We ran r2SCAN+rVV10 on the band of the Si-O stretch of OH bonded to Si (mixed with the motion of the slab's own bonds; bend of OH bonded to Si; the higher in wavenumber of 2 such; 6 modes per cell) at the reacting site before the step O-MoOCl3* + H2O → O-MoOCl2(OH)* + HCl (earlier: MoOCl4 binds at O-H and loses Cl as HCl) on α-cristobalite SiO2(101) with 4.9 single silanols per nm² (1.6 nm² cell) (remark: such values missed their lab check in r2SCAN+rVV10) and found that its intensity-weighted mean harmonic frequency is 973 cm⁻¹ and its harmonic frequency with H replaced by D is 954 cm⁻¹.